Task: estimate the mBJ result for LiLaMo2O8 (I-4, No. 82).
Answer: computed lowest direct band-gap energy E_dir 4.120 eV

Q: What does DFT-LDA give for KSn2Cl5 (I4/mcm, No. 140)?
A: The average volume per atom is 24 Å3/atom.

Q: What does SevenNet-l3i5 (machine-learned potential) give for Sr2PbTiO6 (P4mm, No. 99) (remark: without LO-TO splitting)?
A: The ω_max(Γ) is 793 cm-1.

Q: What does DFT (PBEsol) give for Al2GaP3 (Imm2, No. 44)?
A: The computed band gap is 1.5 eV.

Q: What does Stillinger-Weber (force field) give for Hg2SeS (P-4m2) (-1.2% biaxial strain in the (100) plane) (remark: without LO-TO splitting)?
A: The ω_max(Γ) is 342 cm-1.

Q: What does DFT (PBEsol) give for enargite-type Cu3PS4 (+4.5% shear strain between [100] and [001])?
A: The softest optical mode frequency at q = 0 (negative if unstable) is 65.56 cm-1.

Q: What does DFT (PBEsol) give for elpasolite Cs2AgInCl6 (+4.5% biaxial strain in the (001) plane)?
A: The ΔE vs. the undeformed cell is 12.39 meV per atom and the direction-averaged in-plane stress σip (positive for tension) is 1.305 GPa.

Q: What does PET-MAD-S 1.6 (machine-learned potential) give for Au4InGe (P-6m2, No. 187)?
A: The average volume per atom is 19 Å3/atom.

Task: estimate the PBE+D3(BJ) result for Ca2NCl (R-3m, No. 166) (-3% uniaxial strain along [0001], other dimensions held).
Answer: computed band gap 2.3 eV

Q: What does mBJ give for RbCuMnS2 (I-4m2)?
A: The maximum atom-resolved spin moment is 4.290 μB.

Q: What does DFT (PBEsol) give for AgWO3 (Pm-3m, No. 221)?
A: The formation energy per atom is -1.5 eV atom⁻¹.

Task: estimate the DFT-LDA result for Pb2HgZnS4 (Cm) (remark: doubtful: it includes the strain energy of another functional's geometry).
Answer: formation energy per atom -0.5 eV atom⁻¹

Task: estimate the r2SCAN meta-GGA result for La2ScAlO6 (C2/m) (-1.5% biaxial strain in the (100) plane).
Answer: ΔE vs. the undeformed cell 6.722 meV per atom and direction-averaged in-plane stress σip (positive for tension) -5.793 GPa

Q: What does DFT (PBEsol) give for LiIn2Sn (Fm-3m)?
A: The mean density of states in a window of roughly ±0.2 eV centred on EF is 0.644 states/eV per atom.

Q: What does DFT (PBEsol) give for AlBNP (P3m1, No. 156)?
A: The bulk modulus B0 is 171 GPa.

Q: What does DFT-LDA give for SnBr4 (P21/c, No. 14) (remark: doubtful)?
A: The harmonic mean of the directional hole effective masses is 2.173 m0.

Q: What does HSE06@PBE give for Ge3Si3N8 (R-3m, No. 166) (+0.5% biaxial strain in the (0001) plane)?
A: The computed band gap is 2.8 eV.

Q: What does DFT-LDA give for Al2B4N3P3 (Amm2)?
A: The computed band gap is 0.6 eV.

Q: What does revPBE give for BaSrZr2O6 (P4/mmm) (remark: doubtful: it includes the strain energy of another functional's geometry)?
A: The formation energy per atom is -3.1 eV atom⁻¹.

Task: estimate the DFT (PBEsol) result for Ni2Ge (P63/mmc, No. 194) (at 6 GPa).
Answer: average volume per atom 11 Å3/atom

Q: What does DFT (PBEsol) give for Al4AsP3 (P-43m)?
A: The average volume per atom is 21 Å3/atom.

Task: estimate the DFT (PBE) result for CdHg4S5 (I-4m2).
Answer: density 6.651 g/cm^3, avg. NN distance rNN 2.590 Å, lattice parameter a 4.239 Å, cell length c 29.87 Å and average of the 4 shortest interatomic distances from the S site 2.593 Å

Q: What does r2SCAN meta-GGA give for Au3In (Pmmn, No. 59)?
A: The formation energy per atom is -0.1 eV atom⁻¹.

Task: estimate the r2SCAN meta-GGA result for a nanosheet of ZrS2.
Answer: ionization potential (IP) 6.8 eV